Simulation summary

KCrSeTe in R3m, (11-20) surface, 7.9 Å film / DFT-HSE06 / E$_{vac}$ − E$_{CBM}$: 3.51 eV
ZrS$_{2}$Br$_{2}$, 2D sheet / r2SCAN+D3(BJ) / E$_{vac}$ − E$_{CBM}$: 4.54 eV
In$_{2}$AlBSb$_{4}$(010) surface in #8, 10.7 Å film / DFT-r2SCAN / E$_{vac}$ − E$_{CBM}$: 4.22 eV
As$_{2}$SSe$_{2}$ in #166, 2D sheet, 1 layer / DFT (LDA) / E$_{vac}$ − E$_{CBM}$: 4.77 eV
Cs2SrZn2S4 in C2/m, (010) surface, 8.1 Å film / DFT-PBEsol / E$_{vac}$ − E$_{CBM}$: 2.43 eV
HgZn4S2Te3 in Cm, (010) surface, 4.1 Å film / DFT-PBEsol / E$_{vac}$ − E$_{CBM}$: 3.32 eV
SrN6 in Fddd, (010) surface, 14.4 Å film / DFT-r2SCAN / E$_{vac}$ − E$_{CBM}$: 1.97 eV
Ba$_{2}$AuP, (110)-oriented slab, about 8 Å thick (on the ordered crystal's own axes), with As for the outermost P / DFT-r2SCAN / E$_{vac}$ − E$_{CBM}$: 2.59 eV
RbKAu2 in Amm2, (010) surface, 4.7 Å film / DFT-HSE06 / E$_{vac}$ − E$_{CBM}$: 1.47 eV
ordered GeSe$_{0.5}$Te$_{0.5}$ in #160, 2D sheet, 1 layer / HSEsol (remark: doubtful) / E$_{vac}$ − E$_{CBM}$: 3.27 eV
YbF$_{3}$, (010)-oriented slab, about 10 Å thick, with H for the outermost F / DFT-r2SCAN (remark: 4f levels left out) / E$_{vac}$ − E$_{CBM}$: 3.63 eV
Ca$_{2}$ZnO$_{3}$(100) surface in #71, 9.7 Å film / vdW-DF3-opt2 / E$_{vac}$ − E$_{CBM}$: 2.71 eV